DFT results

Ca3SiO in Imma, no. 74, Ta on the Ca site (Ta(Ca)) (10-fold site), on 1 of 18 sublattice sites by GAM (remark: doubtful: the moment doesn't fit the electron count, so bands are partly filled on this k-mesh) => total spin moment per cell 2.378 Bohr magnetons, max. atomic spin moment ms 1.215 Bohr magnetons
SrCaAgBi in F-43m, Cd substituting for Ag, 1 in 8 by r2SCAN+rVV10 (remark: doubtful: the moment doesn't fit the electron count, so bands are partly filled on this k-mesh) => total spin moment per cell 0.603 Bohr magnetons, max. atomic spin moment ms 0.085 Bohr magnetons